First-principles data

Formula	Symmetry	Method	Volume [Å³/atom]
InGaP2	R-3m, rhombohedral	vdW-DF-cx	19